Compound	Space group	System	Method	Remark	Result
Sn2MoS4Se2	P-3m1	-	PBEsol+DMFT	-	largest screened d-shell local moment in the paramagnetic phase 0.776 μ_B; max. d-shell μ_inst 2.006 μ_B; quasiparticle mass renormalisation 1.667
CuPt-ordered GaP0.5As0.5	R3m	at p = 1.5 GPa	r2SCAN	without LO-TO splitting	highest optical phonon frequency at Γ 365 1/cm